The (10-1) surface of LiAl2NbN4 [P21] was studied in r2SCAN, where its specific surface energy equals 1.7 J m-2.

The (2 1 0) surface plane of Bi1 Ir1 Se1 [P2_13, No. 198] was studied in r2SCAN, where its specific surface energy equals 1.0 J m-2.

The (21-30) surface plane of hydroxymagnesium bromide (Mg(OH)Br) [P6_3mc, No. 186] was studied in r2SCAN+rVV10, where its specific surface energy equals 0.3 J m-2.

The (211) surface of sulvanite Cu3VS4 [P-43m] was studied in r2SCAN+rVV10 (remark: may be polar), where its specific surface energy equals 0.9 J m-2.

The (1 0 0) surface plane of Al1 Ba1 Ge3 [I4mm, No. 107] was studied in PBEsol, where its specific surface energy equals 0.6 J m-2.

The (10-11) surface plane of Tc1 Zr8 [R-3, No. 148] was studied in r2SCAN, where its specific surface energy equals 1.6 J m-2.

Within r2SCAN, the (12-32) surface plane of Ni1 Rh2 Y3 [P-3m1, No. 164] (NM calculation) is found to have a specific surface energy of 1.4 J m-2.

Within r2SCAN, the (0001) surface of Nd4Ti3O12 [R-3] is found to have a specific surface energy of 1.1 J m-2.

Within r2SCAN, the (0 1 2) surface plane of Cu1 F1 Se1 [P-1, No. 2] is found to have a specific surface energy of 0.3 J m-2.

Within r2SCAN, the (10-17) surface of ScSnP2 [R-3m] is found to have a specific surface energy of 0.5 J m-2.

The (0 0 1) surface plane of gallium monosulfide (GaS) [P2/m, No. 10] was studied in r2SCAN+rVV10, where its specific surface energy equals 0.1 J m-2.

The (1 0 5) surface plane of Al2 Ba1 Pd2 [I4/mmm, No. 139] was studied in r2SCAN (remark: perhaps lowered by a distortion), where its specific surface energy equals 0.8 J m-2.

The (3 1 -1) surface plane of vaterite-type ytterbium orthoborate [C2/c, No. 15] was studied in r2SCAN, where its specific surface energy equals 0.9 J m-2.

The (2 1 0) surface plane of Al2 Be1 Se4 [Fd-3m, No. 227] was studied in PBEsol, where its specific surface energy equals 0.5 J m-2.

Within r2SCAN+rVV10, the (1 1 0) surface plane of Cd2 Hg1 [I4/mmm, No. 139] is found to have a specific surface energy of 0.5 J m-2.

Within r2SCAN+rVV10, the (1 2 0) surface plane of As1 Ga2 Sb1 [Pna2_1, No. 33] is found to have a specific surface energy of 0.7 J m-2.